HSE06 ΔSCF on r²SCAN geometries gives a vacancy–H defect pair (v_{Si}–Hᵢ) in 4H-carborundum (P6₃mc) (4H polytype, charge -3, on the Si site with 4 C at 1.88 to 1.89 Å, atom: Si with 4 C at 1.78 to 1.91 Å, 3.0 Å from the defect) (remark: such values missed their lab check; the frozen core may make Si's shifts 10 to 20% too large) a core-level Si 2p binding-energy shift (relative to the same site in the perfect crystal) of -1.59 eV and a core-level Si 2p binding-energy shift (relative to the mean over Si's sites in the perfect crystal) of -1.57 eV. r²SCAN ΔSCF on HSE06 geometries gives a Si atom (bonded to 3 C at 1.89 to 1.90 Å and 1 Si at 2.45 Å; 1.5 Å from the defect's centre; 0.7 Å into the 4H-SiC from the interface at the Si face (0001) of 4H-SiC) at an O vacancy (charge 0; 0.9 Å into the amorphous SiO2 from the interface at the Si face (0001) of 4H-SiC) in a stack of nitrided SiO2 on the polar faces of 4H-SiC (remark: atoms' shifts narrowly missed their lab check; one small model of the interface; the frozen core made Si's shifts 12% too large in test molecules) a core-level Si 2p binding-energy shift (relative to the same atom without the defect) of -0.64 eV. r²SCAN ΔSCF gives substitutional Ge on the Si site (Ge_{Si}) in beta-trisilicon tetranitride (P6₃/m) (charge 0, atom: Si with 4 N at 1.72 to 1.74 Å, 3.1 Å from the defect) (remark: such values missed their lab check; the frozen core may make Si's shifts 10 to 20% too large) a core-level Si 2p binding-energy shift (relative to the perfect crystal) of -0.06 eV, an initial-state part of the Si 2p shift (relative to the perfect crystal) of -0.05 eV and a final-state (screening) part of the Si 2p shift (relative to the perfect crystal) of -0.01 eV. HSE06 ΔSCF on r²SCAN geometries predicts that interstitial F (Fᵢ) in c-elemental silicon (charge -1, atom: Si with 4 Si at 2.35 to 2.37 Å and 1 F at 2.75 Å, 2.8 Å from the defect) (remark: such values missed their lab check; one k-point can split like atoms by about 0.3 eV; the frozen core may make Si's shifts 10 to 20% too large) has a core-level Si 2p binding-energy shift (relative to the perfect crystal) of -0.45 eV. PBEsol ΔSCF on HSE06 geometries gives a Si atom (bonded to 1 H at 1.48 Å, 2 Si at 2.37 to 2.40 Å and 1 Ge at 2.39 Å; 0.8 Å into the Si0.5Ge0.5 from the interface) in a stack of SiO₂ on strained Si₀.₅Ge₀.₅(001) lattice-matched in plane to Si (remark: atoms' shifts narrowly missed their lab check; one small model of the interface; the alloy is an ordered stand-in; the frozen core made Si's shifts 12% too large in test molecules) a core-level Si 2p binding-energy shift (relative to the mean line inside the Si0.5Ge0.5) of 0.05 eV, an initial-state part of the Si 2p shift (relative to the mean line inside the Si0.5Ge0.5) of -0.14 eV and a final-state (screening) part of the Si 2p shift (relative to the mean line inside the Si0.5Ge0.5) of 0.19 eV. r²SCAN ΔSCF gives a Si–O defect pair (Si_{Ga}–Oᵢ) in monoclinic indium gallium zinc oxide (P2/m) (Ga and Zn ordered in rows, charge -1, on the O site with 2 Ga at 1.89 to 1.90 Å and 2 Zn at 1.99 to 2.34 Å, atom: Si with 5 O at 1.66 to 1.87 Å, part of the defect) (remark: such values missed their lab check; the frozen core may make Si's shifts 10 to 20% too large) a core-level Si 2p binding-energy shift (relative to Si on Ga's site at charge +1) of -1.33 eV, an initial-state part of the Si 2p shift (relative to Si on Ga's site at charge +1) of -1.23 eV and a final-state (screening) part of the Si 2p shift (relative to Si on Ga's site at charge +1) of -0.10 eV. r²SCAN ΔSCF on HSE06 geometries predicts that the mean line of the regular Si atoms inside the amorphous SiO2 in a stack of SiO₂ on strained Si₀.₇₅Ge₀.₂₅(110) lattice-matched in plane to Si (remark: one small model of the interface; the frozen core made Si's shifts 12% too large in test molecules; includes this model's interface dipole) has a core-level Si 2p binding-energy shift (relative to the mean line inside the Si0.75Ge0.25) of 4.02 eV. r²SCAN ΔSCF on HSE06 geometries gives a Si atom (bonded to 4 O at 1.58 to 1.69 Å; 2.9 Å into the amorphous Al2SiO5 from the interface at the N face (000-1) of GaN) in a stack of Al₂SiO₅/GaN(0001) (remark: atoms' shifts narrowly missed their lab check; one small model of the interface; the frozen core made Si's shifts 12% too large in test molecules) a core-level Si 2p binding-energy shift (relative to the mean line inside the amorphous Al2SiO5) of 0.38 eV. r²SCAN ΔSCF predicts that interstitial Au (Auᵢ) in α-quartz silicon(IV) oxide (charge +1, atom: Si with 4 O at 1.59 to 1.69 Å, 2.9 Å from the defect) (remark: such values missed their lab check; the frozen core may make Si's shifts 10 to 20% too large) has a core-level Si 2p binding-energy shift (relative to the perfect crystal) of 1.28 eV, an initial-state part of the Si 2p shift (relative to the perfect crystal) of 1.39 eV and a final-state (screening) part of the Si 2p shift (relative to the perfect crystal) of -0.11 eV. r²SCAN ΔSCF on HSE06 geometries gives a Si atom (bonded to 3 O at 1.63 to 1.71 Å and 1 Ti at 2.67 Å; bonded to the added Ti; 1.3 Å into the amorphous SiO2 from the interface) at Ti on Hf's site (charge -3; spin moment 1 μB; at the interface) in a stack of amorphous HfO2 on amorphous SiO2 (remark: atoms' shifts narrowly missed their lab check; one small model of the interface; the mean of any spin-split line; includes a wider rearrangement of the stack; atoms move off their sites; the frozen core made Si's shifts 12% too large in test molecules) a core-level Si 2p binding-energy shift (relative to the mean line inside the amorphous SiO2 without the defect) of -2.12 eV. HSE06 ΔSCF gives a Si atom (bonded to 2 O at 1.59 to 1.63 Å and 2 N at 1.72 to 1.78 Å; 2.5 Å from the defect's centre; 1.5 Å into the amorphous Si4O5N2 from the interface) at a Si dangling bond (backed by two N and one O) (charge +1; 1.4 Å into the amorphous Si4O5N2 from the interface) in a stack of Si4O5N2 on Si(001) (remark: atoms' shifts narrowly missed their lab check; one small model of the interface; the frozen core made Si's shifts 12% too large in test molecules; includes this model's interface dipole) a core-level Si 2p binding-energy shift (relative to the mean line inside the Si without the defect) of 4.20 eV. PBEsol ΔSCF on HSE06 geometries predicts that a Si atom (bonded to 3 O at 1.64 to 1.65 Å and 1 Si at 2.41 Å; 1.4 Å from the defect's centre; 0.8 Å into the amorphous SiO2 from the interface) at an O vacancy (charge 0; 2.1 Å into the amorphous SiO2 from the interface) in a stack of orthorhombic Hf₀.₅Zr₀.₅O₂(100) slab supported on non-crystalline SiO₂ (remark: atoms' shifts narrowly missed their lab check; one small model of the interface; the alloy is an ordered stand-in; the frozen core made Si's shifts 12% too large in test molecules) has a core-level Si 2p binding-energy shift (relative to the same atom without the defect) of -0.44 eV, an initial-state part of the Si 2p shift (relative to the same atom without the defect) of -0.06 eV and a final-state (screening) part of the Si 2p shift (relative to the same atom without the defect) of -0.38 eV.